DFT results

| Crystal | Symmetry | System | Functional | Result |
|---|---|---|---|---|
| ordered NiGe0.25Si0.75 | Pm | Co atom occupying a Ni lattice site (site 3 of 4), 1 in 16 | PBE | electronic DOS in a window of about ±0.4 eV centered on the Fermi energy 0.289 states/eV per atom |
| WGeSi | I4mm | - | PBEsol | length of lattice vector a 3.257 Å; lattice constant c 8.013 Å |